Simulation summary

Q: What does r²SCAN molecular dynamics give for a recoiling C atom in SiC (P6₃mc) (one simulation of a 67.5 eV primary knock-on atom with 4 bonds to Si on one of the crystallographically distinct 4H sites, supercell of 192 atoms at 0 K, launched in the [0.01 0.04 -0.05 1] direction, 69° from head-on to a bonded atom, along a line missing the silicon atom 3.1 Å ahead by 0.1 Å)?
A: The number of carbon vacancies remaining is 0.00, the number of silicon vacancies remaining is 0.00, the final count of defect atoms (interstitials + shifted atoms + antisites) is 2, the number of same-species replacements is 0.00 and the final displacement of the primary knock-on atom is 0.0 angstrom.